We ran r²SCAN+D3(BJ) on the Vac_Se^0 defect in Sc3Se (space group #62) (32-atom host supercell) and found that its density of states within about 0.4 eV of the Fermi energy is 1.018 states/eV per atom.

We ran HSE06@PBE on Cs4Te5Se (space group #8) and found that its theoretical band gap is 1.09 eV.

We ran r²SCAN+rVV10 on the (010) surface of Sc2Fe2CSn2 (space group C2/m) (8.4 Å film) and found that its γ_surf is 1.72 J m⁻².

When the anti-PbCl2-type rubidium telluride(010) surface (slab thickness = 5.5 Å) is calculated with optB88-vdW, the electron affinity χ is 1.52 eV. Measurements on Rb2Te (phase not stated) find an electron affinity of 0.5 eV.

We ran DFT (LDA) on the AgSn2Bi(001) surface (space group #63) (slab thickness = 17.1 Å) and found that its density of states within about 0.2 eV of the Fermi energy is 0.478 states/eV per atom.

We ran r²SCAN-L on the Nb_Si defect (6-fold site) in benitoite-type BaSi4O9 (1 of 8 replaced) (remark: doubtful: it includes the strain energy of another functional's geometry) and found that its substitution energy is 0.70 eV.

We ran PBEsol+D3(BJ) on the Vac_P^0 defect (site 1 of 6) in In2Ga5P6As (space group #1) (42-site supercell, all Δμ = 0 relative to the elemental phases) (remark: doubtful: it includes the strain energy of another functional's geometry) and found that its defect formation enthalpy ΔHf is 2.72 eV.

We ran DFT (r2SCAN) on Ge3Si2C (space group #8) and found that its density of states within about 0.4 eV of the Fermi energy is 0.067 states/eV per atom.

We ran DFT (PBEsol) on Ba3SrO4 (space group #65) and found that its θD from the mean sound velocity is 323.8 K.

When the AuAg8(100) surface (space group #139) (slab thickness = 4.3 Å) is calculated with vdW-DF (remark: doubtful), the electron work function is 4.05 eV.

When Zr2Mo2SiGe (space group #11) is calculated with MACE-MPA-0 (machine-learned potential), the volume is 17.3 Å³/atom.

When Rh6CoNiAl8 (space group #139) is calculated with v2-sregTM (remark: doubtful), the index of refraction n for 589 nm light is 2.862.

When the LiGeBiTe3(11-20) surface (space group #156) (slab thickness = 8.5 Å) is calculated with LAK, the ionization energy is 4.64 eV.

When the Sb_Pt defect in a sheet of MnPt3O8 (1 of 9 replaced) is calculated with DFT (r2SCAN), the unit-cell parameter a is 6.124 Å, the thickness d from the bottommost to the topmost atom is 1.978 Å, the average distance from the impurity site to the 6 nearest atoms is 2.017 Å and the relative variation of the area per atom is 0.935 %.

When HfZrTa2Si2 (space group #107) is calculated with r²SCAN+SOC, the density of states within about 0.2 eV of the Fermi energy is 0.445 states/eV per atom.

When Hf4Ti3C3N4 (space group #160) is calculated with DFT (PBEsol), the density of states within about 0.4 eV of the Fermi energy is 0.304 states/eV per atom, the Voigt–Reuss–Hill shear modulus is 189.6 GPa, the E_VRH is 459.8 GPa, the C11 is 512.1 GPa, the C12 is 133.3 GPa and the C13 is 154.1 GPa.